Computed values

La5Pt2Au2 in Cmce
functional: DFT (r2SCAN)
mean Bader basin volume V_Bader of La: 23.5 Å3
mean Bader basin volume V_Bader of Pt: 30.6 Å3
mean Bader basin volume V_Bader of Au: 35.9 Å3

La2Co2SnSi in P4mm
functional: DFT (r2SCAN)
absorption cross section per unit volume of a small sphere in water from 400 to 700 nm: 15 μm²/μm³
absorption cross section per unit volume of a small sphere in water from 700 to 1350 nm: 5.7 μm²/μm³

Sc2OBr3 in C2/m
functional: r²SCAN+rVV10
mean Bader basin volume V_Bader of Sc: 10.9 Å3
mean Bader basin volume V_Bader of O: 12.6 Å3
mean Bader basin volume V_Bader of Br: 36.1 Å3

NaSm3SiS7 in P63
functional: hybrid DFT (HSE06)
remark: 4f levels left out
calculated band-gap energy: 2.91 eV

V6GaAl2 in P-1
functional: DFT (r2SCAN)
Drude plasma frequency: 2.21 eV
root-mean-square Fermi velocity: 1.79 ×10⁵ m/s
ρ0 × λ: 20.1 ×10⁻¹⁶ Ω m²
lowest plasma frequency ωp: 1.99 eV
maximum plasma frequency: 2.38 eV
electrical resistivity times electron mean free path (ρ·λ) for transport along the best axis: 18.0 ×10⁻¹⁶ Ω m²

KAmW4O12 in P4/mmm
functional: hybrid DFT (HSE06)
calculated band-gap energy: 0.00 eV

NdIBr2 in C2/m
functional: r²SCAN+rVV10
[101]-direction electron mass: 0.66 m₀
b-axis electron effective mass: 0.73 m₀
electron effective mass along a direction 4° from [10−1]: 2.5 m₀

Rb2CrSnBr6 in I4/mmm
functional: r²SCAN+U+rVV10
Cr 3d partial density of states at the Fermi level per eV per Cr atom: 0.81
Sn 5s partial density of states at the Fermi level per eV per Sn atom: 0.056
Sn 5p partial density of states at the Fermi level per eV per Sn atom: 0.16
Br 4p partial density of states at the Fermi level per eV per Br atom: 0.049